First-principles data

Calculations on ZrCrN2 in P4/mmm, No. 123 (+2.25% biaxial strain parallel to (001)) with PBEsol yield a density of states within about 0.2 eV of the Fermi energy of 0.379 states/eV per atom, an average Fermi velocity of 5.425 10⁵ m/s, a spin polarization near the Fermi level of 26.99 %, a largest atomic spin magnetic moment of 2.627 μ_B, a strain-induced change in total energy of 17.67 meV/atom and a mean biaxial stress (tension positive) of 11.72 GPa.

With PBEsol, we obtain for Zr4CN3 in Pmmm a density of states within about 0.2 eV of the Fermi energy of 0.313 states/eV per atom.

With PBEsol, we obtain for ZrCrNbN3 in Imm2, No. 44 (at p = 16 GPa) a density of states within about 0.2 eV of the Fermi energy of 0.439 states/eV per atom, a spin polarization near the Fermi level of 3.26 % and a largest atomic spin magnetic moment of 2.087 μ_B.

Calculations on ordered HfGe0.5Si1.5 in C2, No. 5 with r2SCAN yield a density of states within about 0.2 eV of the Fermi energy of 0.283 states/eV per atom.

With optB88-vdW, we obtain for Co4SiGe3 in Pm (on the lattice of Pt4SiGe3) a density of states within about 0.2 eV of the Fermi energy of 0.882 states/eV per atom.

With PBE, we obtain for TiWN2 in P3m1, No. 156 a density of states within about 0.2 eV of the Fermi energy of 0.218 states/eV per atom and an average Fermi velocity of 2.552 10⁵ m/s.

Calculations on TiPtNi2Si4 in Pm (+1.6% biaxial strain in the (001) plane, other dimensions held) with PBEsol yield a density of states within about 0.2 eV of the Fermi energy of 0.363 states/eV per atom.

With TPSS, we obtain for MnPtGa in P63/mmc, No. 194 a density of states within about 0.2 eV of the Fermi energy of 0.533 states/eV per atom, a spin polarization near the Fermi level of -28.69 % and a largest atomic spin magnetic moment of 3.291 μ_B.

With PBEsol, we obtain for HfN in P63/mmc a density of states within about 0.2 eV of the Fermi energy of 0.261 states/eV per atom, a Hill shear modulus of 178.1 GPa, an E_Hill of 440.7 GPa, an energy relative to the rock-salt phase of 23.35 meV/atom, a Poisson's ratio from the Hill-averaged bulk and shear moduli of 0.237 and a longitudinal wave velocity of the polycrystalline aggregate of 6.078 km/s. Measurements on HfN (cubic, Fm-3m) find a shear modulus of 202 GPa and a Poisson's ratio of 0.25. Measurements on HfN (fcc, Fm-3m) find a Young's modulus of 530 GPa.

With PBE, we obtain for AuCuSn2 in P-6m2 (-3% uniaxial strain along [1-100], other dimensions held) a density of states within about 0.2 eV of the Fermi energy of 0.335 states/eV per atom.

With rSCAN, we obtain for B2 RhAl in Pm-3m (at 12 GPa) a density of states within about 0.2 eV of the Fermi energy of 0.227 states/eV per atom and an average Fermi velocity of 6.467 10⁵ m/s.

Calculations on ordered Ta0.5Nb0.5C in P-6m2, No. 187 (+0.8% biaxial strain parallel to (0001)) with PBEsol yield a density of states within about 0.2 eV of the Fermi energy of 0.428 states/eV per atom, an average Fermi velocity of 6.298 10⁵ m/s, a strain-induced change in total energy of 2.502 meV/atom and a mean biaxial stress (tension positive) of 4.512 GPa.

With PBEsol, we obtain for KHgCl3 in Pm-3m, No. 221 (at p = 2 GPa) a density of states within about 0.2 eV of the Fermi energy of 0.088 states/eV per atom.

Calculations on Zn3PAs in Cmme with PBEsol yield a density of states within about 0.2 eV of the Fermi energy of 0.200 states/eV per atom.

Calculations on HfZrTiN3 in Imm2, No. 44 (+0.8% [100] uniaxial strain) with r2SCAN+rVV10 yield a density of states within about 0.2 eV of the Fermi energy of 0.385 states/eV per atom.

With vdW-DF-C09, we obtain for RuNi2Cu2 in I4/mmm, No. 139 a density of states within about 0.2 eV of the Fermi energy of 1.331 states/eV per atom, a spin polarization near the Fermi level of -45.09 % and a largest atomic spin magnetic moment of 0.509 μ_B.